interstitial H in amorphous In-Ga-Zn-O with an In:Ga:Zn atomic ratio of 2:1:1, 171-atom sample no. 4; HSE06 + transition-state theory with r2SCAN prefactors (remark: a learned potential made the glass; the activation energy is too high, to judge by measurements); Ea of defect diffusion in charge state +1, 100–400 °C: 0.98 eV; log10 of the diffusion pre-exponential factor D0 in cm²/s, charge state +1, 100 to 400 °C: -3.0
the gas-phase dissociative ionization e⁻ + VO(OiPr)2 → V(OiPr)2 + O⁺ + 2 e⁻; B2GP-PLYP-D3(BJ)//ωB97X-D3(BJ) (remark: not checked against measurements); thermochemical threshold at 0 K: 19.99 eV
(0001) face of beta-Si3N4 covered with 6.0 OH and 6.0 NH per nm², ordered monolayer of the silanetriol C11H26O3Si (O-H* + R-Si(OH)3 → O-Si(OH)2R* + H2O, R = undecyl); optB88-vdW on rev-vdW-DF2 geometries (remark: not checked against measurements; the silanes aren't cross-linked; a small difference, which magnifies errors); reaction energy per additional molecule as coverage goes from 2.00 to 4.00 nm⁻² (negative if favourable): -1.1 eV
CH3NH2 adsorbed on Si-terminated TiSi2(111) (Strukturbericht C54); rev-vdW-DF2; ΔE_ZPE upon adsorption: 0.08 eV; net adsorbate charge (Bader partitioning of the electron density): 0.03 e; ΔΦ upon adsorption (1 adsorbate per 1.36 nm²): -0.59 eV; harmonic ν_max of the adsorbate: 3389 1/cm
interstitial hydrogen in amorphous indium zinc oxide (In:Zn = 5:1), 174-atom sample no. 5; DFT-r2SCAN (remark: a learned potential made the glass; not checked against measurements; the RPA puts such levels lower in energy); E_CBM − ε(+1/-1) for the lowest-energy site at each q (hydride only at q = -1): -1.39 eV
InGaZnO4 (IGZO) (P2/m), complex of N substituting for O and N substituting for O, Ga and Zn ordered in rows, charge +3, C1 symmetry; HSE06 at r2SCAN's lattice (remark: further local modes may be missing); N–N bond length at the defect: 1.166 Å
amorphous HfO2 between TiN(001) electrodes with 5.2 more O per nm², O atom (bonded to 2 Hf at 1.95 to 1.96 Å with an angle of 141°; 4.5 Å into the amorphous HfO2 from the electrode's outer plane) in a stack; PBEsol ΔSCF on r2SCAN geometries (remark: atoms' shifts narrowly missed their lab check; one small model of the interface; the stack has a lower, rebuilt form; the shift's zero is unsure by a few tenths of an eV); O 1s core-level shift with respect to the mean binding energy in a-HfO2 3–5.5 Å from the metal: -0.60 eV; initial-state shift of the oxygen 1s binding energy from its average in the amorphous HfO2 at distances of 3 to 5.5 Å from the metal: -0.52 eV; O 1s binding-energy shift due to final-state effects (reference: average line in amorphous HfO2, 3 to 5.5 Å from the metal): -0.08 eV
Sr-substituted rutile TiO2 (8-f.u. supercell, 1 Sr_Ti, 1 oxygen vacancy), lowest arrangement found, stress-free, space group Cm, the ideal rutile cell's axes a ≤ b, single domain at 0 K and fixed strain; r2SCAN+rVV10 with PBEsol's Born charges and ε∞ (remark: this method missed its lab check; undoped rutile TiO2 comes out much too soft); differential permittivity along b averaged over fields from −1 to +1 MV/cm: 27.9; ΔPb at 1 MV/cm (stiffer polarity): 2.35 μC/cm2; volumetric capacitive energy density at 1 MV cm⁻¹ along b, for the field sign giving the smaller induced polarization: 1.17 J/cm³; induced polarization along b at 1 MV/cm for the field polarity with the larger response: 2.40 μC/cm2; b-axis energy storage density (ESD) at 1 MV/cm in the softer sense: 1.20 J/cm³